Ni2B (space group I4/mcm), (101)-oriented surface, 8.0 Å thin film by WC -> near-Fermi-level density of states (DOS, window half-width ≈ 0.2 eV) 0.617 states/eV per atom
Ga2Al3 (space group C2/m), (010) surface, 5.9 Å film by r2SCAN (remark: doubtful: it includes the strain energy of another functional's geometry) -> surface energy γ 0.78 J m-2
β-Si3N4, Ga at the Si position (GaSi), Ga doping level: 16.7% by PBEsol -> calculated largest energy gap near the Fermi level 4.033 eV, calculated HOMO-LUMO energy gap ΔEHL 0.000 eV; vs experimental value: undoped Si3N4 (amorphous): band gap = 5.0 eV (298 K)
Ti2GeSi3 (space group P2/c), (001)-oriented surface, 4.3 Å thin film by PBEsol -> near-Fermi-level density of states (DOS, window half-width ≈ 0.2 eV) 0.788 states/eV per atom
SnGeSeTe (space group R3m), (11-20)-oriented surface, 4.2 Å thin film by PBEsol -> valence band maximum below the vacuum level 4.72 eV
Bi2Te3 (space group R-3m) by SevenNet-0+D3(BJ) (machine-learned potential) -> ΔEf -0.25 eV per atom; vs experimental value: formation enthalpy = -78.24 kJ/mol (298 K)
ScInO3 (space group R3c), Zn at the In position (ZnIn), 1/8 substitution by LAK -> total spin moment ms of the cell 1 μ_B, maximum spin magnetic moment on a single atom 0.109 μ_B
TaV2Mn3Sn2 (space group Amm2) by PBEsol -> cell volume per atom 14.6 Å3/atom
In5AlP6 (space group Pmm2) by GW (G0W0@PBE) -> calculated band gap 1.42 eV
PbSb2O6-type SrSb2O6 (space group P-31m), (11-20)-oriented surface, 8.0 Å thin film by PBE -> valence band maximum below the vacuum level 7.06 eV
ScGe2SbTe5 (space group P3m1), neutral Sb monovacancy (VSb), vs. pure elements, 36 atoms/cell by LDA (remark: doubtful: it includes the strain energy of another functional's geometry) -> energy of formation 1.49 eV
Sb4S3Se3 (space group P2/m), ultrathin sheet, 1L by LDA -> electron affinity (EA) 5.06 eV
LiHg3, thin (0001)-oriented layer, ~7 Å thick, outermost Hg replaced by Cu by AM05 (remark: doubtful) -> near-Fermi-level density of states (DOS, window half-width ≈ 0.2 eV) 0.302 states/eV per atom
In3GaSe4 (space group Pm) by PET-OMat-S+D3(BJ) (machine-learned potential) -> cell volume per atom 28.0 Å3/atom
HfTiO4 (space group C2/m), (001)-oriented surface, 12.9 Å thin film by HSE06 -> valence band maximum below the vacuum level 7.77 eV
PtSSe (space group P3m1), Ti at the Pt position (TiPt) (next to 6 Se), 1/8 substitution by PBE+D3(BJ) -> substitution energy E_sub -1.90 eV
Mg2CdZnO4 (space group Cm), (010)-oriented surface, 6.7 Å thin film by r2SCAN -> valence band maximum below the vacuum level 5.95 eV
RuCoZnGe (space group F-43m), (110)-oriented surface, 4.1 Å thin film by MACE-MPA-0 (machine-learned potential) -> surface energy γ 1.33 J m-2
ScNbC2 (space group R-3m) by PET-OMAD-S (machine-learned potential) -> Voigt–Reuss–Hill shear modulus 154.6 GPa, Hill-averaged Young's modulus 373.8 GPa, elastic stiffness c11 423.1 GPa, elastic stiffness c12 106.5 GPa, elastic stiffness c13 119.2 GPa, elastic stiffness c33 389.6 GPa
BiSbSTe2 (space group R3m) by MACE-MPA-0+D3(BJ) (machine-learned potential) -> elastic stiffness c44 24.85 GPa, polycrystalline Poisson's ratio ν (Hill average) 0.308
Na8Tl2Cl3F5Br2 (space group Pm) by LDA (remark: doubtful: it includes the strain energy of another functional's geometry) -> ΔEf -2.09 eV per atom
HfSe2, I at the Se position (ISe) in a sheet, -0.8% in-plane biaxial strain, 1 in 24 substituted by SevenNet-0 (machine-learned potential) -> substitution energy E_sub 0.28 eV
Be2Mn (space group P6_3/mmc), (10-10)-oriented surface, 7.1 Å thin film by PBEsol (remark: doubtful) -> calculated band gap 0.00 eV
Y3LuNi4Sb4 (space group P-43m) by PET-OMat-S (machine-learned potential) -> cell volume per atom 21.1 Å3/atom
In2GaSb3 (space group P3m1), (11-20)-oriented surface, 4.5 Å thin film by AM05 -> valence band maximum below the vacuum level 4.69 eV
MoReS4 (space group Pm) by LDA -> near-Fermi-level density of states (DOS, window half-width ≈ 0.2 eV) 0.459 states/eV per atom
Ta2AsP (space group Imm2), (010)-oriented surface, 3.4 Å thin film by PBE+SOC -> valence band maximum below the vacuum level 4.81 eV
ZnAl2O4 (space group Cmcm), Cu at the Zn position (CuZn), 1/6 substitution by MACE-MPA-0 (machine-learned potential) -> substitution energy E_sub 2.05 eV
LuNi2B2C (space group I4/mmm), (100)-oriented surface, 8.7 Å thin film by PBE -> surface energy γ 2.24 J m-2
Ga2NP (space group P-4m2) by LDA -> calculated HOMO-LUMO energy gap ΔEHL 0.000 eV
BaSr3Zr2O8 (space group Amm2) by r2SCAN -> D_calc 5.308 g/cc, avg. NN distance rNN 2.193 Å, length of lattice vector a 5.859 Å, lattice constant b 5.858 Å, length of lattice vector c 12.95 Å, mean nearest-neighbour distance of Sr 2.451 Å
SnSi3Ge4 (space group P3m1), neutral Si-on-Ge antisite (site 5 of 8), 48-atom cell, from the pure elements by LDA (remark: doubtful: it includes the strain energy of another functional's geometry) -> energy of formation 0.08 eV